Within HSE06 (relaxed in HSE06), hydrogen interstitial defect in a-In-Al-O, In/Al = 2/1 (per-site values, averaged) (remark: a learned potential made the glass; not checked against measurements; leaves out levels buried in the valence band, so may be too shallow; some of its traps are shallow in r2SCAN, and may ionise in a larger cell) is found to have a filled Kohn-Sham defect level relative to the conduction band minimum (charge -1, as a hydroxyl beside two trapped electrons) of -0.88 eV. Within HSE06 (relaxed in HSE06), interstitial H in amorphous In-Sn-Zn oxide (In:Sn:Zn = 1:1:1) (mean over sites) (remark: a learned potential made the glass; not checked against measurements; leaves out levels buried in the valence band, so may be too shallow; some of its traps are shallow in r2SCAN, and may ionise in a larger cell) is found to have a filled Kohn-Sham defect level relative to the conduction band minimum (charge -1, as a hydroxyl beside two trapped electrons) of -0.83 eV. Within HSE06, an O vacancy in amorphous Al-Sn-Zn oxide (Al:Sn:Zn = 1:2:4) (mean over 3 sites with 2 Sn + 1 Zn around the O site) (remark: a learned potential made the glass; probably too shallow; leaves out levels buried in the valence band) is found to have a filled Kohn-Sham defect level relative to the conduction band minimum (charge 0) of -1.70 eV. hydrogen interstitial defect in a-In-Sc-O, In/Sc = 5/1 (per-site values, averaged) was studied in HSE06 (relaxed in HSE06) (remark: a learned potential made the glass; not checked against measurements; leaves out levels buried in the valence band, so may be too shallow; some of its traps are shallow in r2SCAN, and may ionise in a larger cell), where its filled Kohn-Sham defect level relative to the conduction band minimum (charge -1, as a hydroxyl beside two trapped electrons) equals -0.96 eV. V_O in amorphous In-Al-Zn-O (In:Al:Zn = 3:1:2 at. ratio) (per-site values, averaged) was studied in HSE06 (relaxed in HSE06) (remark: a learned potential made the glass; probably too shallow; leaves out levels buried in the valence band, so may be too shallow; some of its traps are shallow in r2SCAN, and may ionise in a larger cell), where its filled Kohn-Sham defect level relative to the conduction band minimum (charge 0) equals -1.30 eV. V_O in amorphous In-Ga-Sn-O (In:Ga:Sn = 4:1:1 at. ratio) (mean over 3 sampled sites, local environment of O: 3 In + 1 Ga) was studied in HSE06 (remark: a learned potential made the glass; probably too shallow; leaves out levels buried in the valence band; some of its traps are shallow in r2SCAN, and may ionise in a larger cell), where its filled Kohn-Sham defect level relative to the conduction band minimum (charge 0) equals -0.68 eV. missing oxygen atom in amorphous In-Si oxide with an In-to-Si atomic ratio of 5:1 (site-averaged, N = 4, O-site neighbors: 3 In) was studied in HSE06 (remark: a learned potential made the glass; probably too shallow; leaves out levels buried in the valence band; some of its traps are shallow in r2SCAN, and may ionise in a larger cell), where its filled Kohn-Sham defect level relative to the conduction band minimum (charge 0) equals -1.00 eV. Within r²SCAN, V_O in amorphous In-Ga-Sn-O (In:Ga:Sn = 1:1:1 at. ratio) (per-site values, averaged) (remark: a learned potential made the glass; probably too shallow; leaves out levels buried in the valence band, so may be too shallow; some of its traps are shallow in r2SCAN, and may ionise in a larger cell) is found to have a filled Kohn-Sham defect level relative to the conduction band minimum (charge 0) of -0.71 eV. a single H trapped at an O vacancy in amorphous Sn–Zn–O with an Sn:Zn cation ratio of 1:1 (per-site values, averaged) was studied in r²SCAN (remark: a learned potential made the glass; not checked against measurements; leaves out levels buried in the valence band, so may be too shallow; some of its traps are shallow in r2SCAN, and may ionise in a larger cell), where its filled Kohn-Sham defect level relative to the conduction band minimum (charge -1) equals -0.29 eV.